Sn<sub>4</sub>TlCs<sub>3</sub> (Cmcm) by GGA-PBE → volume 50.6 Å³/atom
Cs2NaInH6 (Fm-3m) by AFQMC on cohesion (with the RPA's size correction) → cohesive energy by AFQMC 2.12 eV per atom, share of the cohesive energy that comes from correlation 34 %
scheelite lanthanum orthoniobate by GGA-PBEsol → formation energy -3.20 eV/atom
Al<sub>2</sub>CsI<sub>7</sub> (I4<sub>1</sub>md) by GGA-PBE → calculated band gap 3.41 eV
Nb<sub>2</sub>La<sub>2</sub>N<sub>5</sub>F (Cm) by r2SCANh → calculated least direct gap 2.19 eV, density 6.69 g/cm³, energy above competing phases -24 meV/atom
HfGaSi (Cmcm) by r²SCAN → shear modulus 85.6 GPa, Young's modulus 210 GPa
HfScLiO<sub>4</sub> (I-4m2) by HSE06 → volume 12.0 Å³/atom
thallous tetrafluoroborate (TlBF<sub>4</sub>) (C2/c) by r2SCAN+rVV10 → calculated band gap 6.05 eV